Calculated properties

* Sr$_2$FeO$_4$ (I4/mmm, No. 139): r2SCAN+U formation enthalpy -2.52 eV/atom